Calculations on a neutral native H interstitial in orthorhombic Ba1 H4 O4 P2 (No. 68) (periodic cell with 44 atoms) with r²SCAN+D3(BJ) yield a maximum host-atom displacement Δr_max of 1.197 Å.
Calculations on a rhombohedral C2 Mo2 V1(11-20) slab (No. 166) (7.4 Å slab) with r²SCAN+SOC (remark: doubtful: it includes the strain energy of another functional's geometry) yield a surface energy of 3.04 J/m^2.
With r²SCAN+rVV10, we obtain for a neutral vacancy on the Al sublattice (next to 6 Al, 3 Cu and 3 Ni) in rhombohedral Al3 Cu1 Ni1 (No. 160) (periodic cell with 35 atoms) an electronic density of states near the Fermi level (within about 0.4 eV) of 0.377 states/eV per atom.
Calculations on Sc2SeS (P63/mmc) with GGA-PBEsol yield a formation energy from the elements of -1.92 eV per atom.
With r²SCAN, we obtain for a substitutional Nb impurity at the Ta site in orthorhombic C4 Si3 Ta1 (No. 38) (substitution level 1/4) an electronic density of states near the Fermi level (within about 0.4 eV) of 0.264 states/eV per atom.
Calculations on a substitutional Cr impurity at the Si site in cubic barium disilicide (No. 212) (substitution level 1/16) with LDA (remark: doubtful) yield a total spin magnetic moment of the cell of 4.002 Bohr magnetons.
Calculations on neutral H at an interstitial site in tetragonal Co8 Ge1 (No. 139) (periodic cell with 27 atoms) with BEEF-vdW yield an electronic density of states near the Fermi level (within about 0.4 eV) of 1.063 states/eV per atom, an electron spin polarization in an energy window around EF of -61.00 %, a total spin magnetic moment of the cell of 34.94 Bohr magnetons and a largest local spin magnetic moment μ_spin of 1.556 Bohr magnetons.
Calculations on tetragonal manganese disilicide (No. 139) with r²SCAN yield an atomic volume of 11.5 Å³ per atom.
Calculations on a neutral Si-on-Hf antisite in HfTa2Si2 (P4/mbm) (40-atom cell, from the pure elements) with PET-MAD-S 1.6 (machine-learned potential) yield a defect formation energy of 3.08 eV.
With r²SCAN+SOC, we obtain for a tetragonal Ag8 Sb1(110) slab (No. 139) (12.3 Å slab) a workfunction of 4.24 eV.
Calculations on a substitutional Ge impurity at the C site (site 3 of 3) in monoclinic C4 O3 Ti8 (No. 12) (substitution level 1/8) with r²SCAN yield a lattice parameter along the a axis of 8.715 Å, a b lattice parameter of 8.771 Å, a cell parameter along the c axis of 6.149 Å, a mean distance between the dopant and its 6 nearest neighbours of 2.354 Å and a volumetric strain based on volume per atom of 5.496 %.
In experiments on CaZrO3 (Pnma), the bulk modulus is 154 GPa. With GGA-PBEsol, we obtain for orthorhombic calcium zirconate (No. 63) a bulk modulus B0 of 145 GPa.